Calculated properties

Task: estimate the HSE result for Te_Ag (q = 0) (site 1 of 3) in Ag5BiTe6 in C2/m (36-atom cell).
Answer: density of states within about 0.4 eV of the Fermi level 0.455 states/eV per atom

Q: What does optB86b-vdW give for V_B (q = 0) (next to 2 N) in B3NPAs in Cm (24-atom cell)?
A: The density of states within about 0.4 eV of the Fermi level is 0.189 states/eV per atom.

Q: What does r²SCAN give for Al_Ni (site 2 of 3) in MnFe5PdNi3 in P4mm (6.67% Al)?
A: The density of states within about 0.4 eV of the Fermi level is 0.631 states/eV per atom, the spin polarisation near the Fermi level is -54.13 %, the net spin moment of the cell is 101.5 μB and the largest spin moment on one atom is 3.553 μB.

Task: estimate the HSE06+D3 result for HfZr2S3Se3 in Cm.
Answer: density 5.214 g/cm³, mean distance to the nearest neighbour 2.581 Å, lattice constant a 13.92 Å, lattice constant b 3.700 Å, lattice constant c 8.976 Å and β of the conventional cell 107.0 °

Task: estimate the GGA-PBEsol result for Re substituting for Cr in L12 CrPt3 in Pm-3m (1 in 8) (remark: doubtful).
Answer: substitution energy 0.90 eV

Task: estimate the GGA-PBEsol result for Mg6Pt5Ag in P2/m.
Answer: elastic Debye temperature 314.6 K

Task: estimate the LDA result for a (100) slab of NaAgF2 in C2/m (10.9 Å film).
Answer: ionization potential 6.23 eV

Q: What does optB88-vdW give for the (001) surface of YRuO4 in P21/c (7.2 Å film) (remark: doubtful: it includes the strain energy of another functional's geometry)?
A: The surface energy is 1.38 J/m2.

Task: estimate the HISS+SOC result for Ba3Cu2Si4 in C2/m.
Answer: theoretical band gap 0.00 eV

Q: What does GGA-PBEsol give for Cu_Ga (q = 0) in IrPdCuGa in F-43m (32-atom cell, from the pure elements)?
A: The formation energy is 1.83 eV.

Q: What does GGA-PBEsol give for a (110) slab of Ni5CuAl4 in P4/mmm (6.1 Å film)?
A: The work function is 4.84 eV.

Q: What does PET-MAD-S 1.6 (machine-learned potential) give for Fr2TlRhF6 in Fm-3m?
A: The formation energy is -2.44 eV/atom.

Q: What does r²SCAN+D4 give for a (11-20) slab of CaCu2S2 in P-3m1 (7.7 Å film)?
A: The electron affinity is 2.39 eV.

Q: What does r²SCAN+SOC give for Y_Sn in Cu3Au-type Ni3Sn (1 in 8)?
A: The substitution energy is 0.05 eV.

Q: What does r²SCAN-L give for a two-dimensional (2D) nanosheet of ordered WS1.5Te0.5 in C2/m (1 layer) (remark: doubtful)?
A: The ionization potential is 5.83 eV.

Q: What does HSE give for a thin film exposing the (110) face of LaSc2Al3 (about 12 Å thick (on the ordered crystal's own axes), with In for the outermost Al)?
A: The density of states within about 0.2 eV of the Fermi level is 0.450 states/eV per atom.

Q: What does r²SCAN+D3(BJ) give for Sb_i (q = 0) in Sb3Se2 in R-3m (35-atom cell)?
A: The density of states within about 0.4 eV of the Fermi level is 0.349 states/eV per atom.

Q: What does SOGGA11 give for Hf2TiMo3N6 in P1?
A: The density of states within about 0.4 eV of the Fermi level is 0.315 states/eV per atom.

Q: What does r²SCAN give for Sn substituting for Bi in Mg2ScBiO6 in R3 (1 in 4)?
A: The lattice constant a is 5.282 Å, the lattice constant c is 14.22 Å, the mean distance from the doped site to its 6 nearest neighbours is 2.083 Å and the change in volume per atom is -0.614 %.

Task: estimate the LDA result for B_Se in a sheet of ordered PdTeSe0.5S0.5 (1 in 4) (remark: doubtful).
Answer: work function 6.29 eV

Q: What does HSE give for Nb_Hf in ordered Hf0.5Ti0.5In0.5Al0.5 in P4mm (1 in 8)?
A: The substitution energy is -0.05 eV.

Q: What does r²SCAN give for a (101) slab of β-Ag2CdI4 in I-42m (11.3 Å film)?
A: The surface energy is 0.11 J/m2.

Q: What does PET-OMat-S+D3(BJ) (machine-learned potential) give for BaAgNiF6 in C2?
A: The volume is 16.9 Å³/atom.

Task: estimate the r²SCAN result for a (010) slab of Ca2MnBiO6 in C2/m (11.1 Å film) (remark: not the ground state).
Answer: magnetic moment 0.28 μB/atom